Calculations on a sheet of Bi3SbTe6 (+2.4% uniaxial strain along a shortest lattice vector, other dimensions held) with HSE06@PBE yield a CBM depth below vacuum of 4.47 eV.